Compound  Symmetry  Case  Functional  Result
Sr4MgIn3  R-3m  -  PET-OMat-S (machine-learned potential)  elastic modulus C44 11.05 GPa; Hill-averaged Poisson ratio 0.286; polycrystalline longitudinal sound velocity 3.121 km s⁻¹; transverse elastic wave velocity in the polycrystal 1.708 km s⁻¹; Debye temperature Θ_D from the average sound velocity 174.4 K
RbSO2H  C2/m  V_Rb⁰ (10-fold site), 40-atom supercell  DFT (LDA)  M_tot per cell 1 μB; largest single-site spin moment (m_max) 0.413 μB
Ta5Ga3(100)  I4/mcm  10.2 Å slab  DFT-PBEsol  E_surf 2.8 J/m²
Ba3SnO  Imma  N_O, substitution level 1/6  DFT-PBEsol  substitution energy 4.1 eV
Ru4Rh3  P63/m  (0001) surface, 4.3 Å film  PET-OMat-S (machine-learned potential)  E_surf 2.3 J/m²
Heusler DyPd2In  -  -  GAM  computed band gap 0.0 eV
Sn2GeSi11  Cm  -  PBEsol0  computed width of the largest electronic gap close to E_F 1.180 eV; computed energy gap between occupied and unoccupied states 1.180 eV
Mn3Co4Ga(100)  I4/mmm  7.9 Å slab  HSEsol  density of electronic states g(E) within roughly 0.2 eV on either side of the Fermi level 0.234 states/eV per atom; spin polarisation near the Fermi level 22.04 %; largest single-site spin moment (m_max) 3.983 μB